Simulation summary

1. SiO2(101) (α-cristobalite) with OCH3 at 4.9 per nm², one impact of a neutral 25 eV Ar atom, incident along the normal, on a line that passes 2.00 Å from H 1.9 Å above the top and 1.51 Å from H 0.6 Å above the top, slab at 0 K: r2SCAN molecular dynamics (remark: the total energy wasn't well conserved; one trajectory, not a mean) highest single-atom silicon recoil energy in the target 0.61 eV, highest single-atom oxygen recoil energy in the target 2.23 eV, highest single-atom carbon recoil energy in the target 0.57 eV, highest single-atom hydrogen recoil energy in the target 0.65 eV